| Compound | System | Method | Remark | A_iso(¹³⁹La) [MHz] | Anisotropic ¹³⁹La hyperfine coupling constant b (A∥ = a + 2b) [MHz] |
|---|---|---|---|---|---|
| A-type lanthanum oxide | vacancy-Si pair (VO–SiLa), charge +2, spin 1/2, on the O site with 6 La at a mean 2.73 Å, about Cs symmetry, nucleus: La with 7 O at 2.38 to 2.75 Å, 6.13 Å from the atom with the most spin | HSE | the isotropic part lacks core polarization | 12.7 | 0.24 |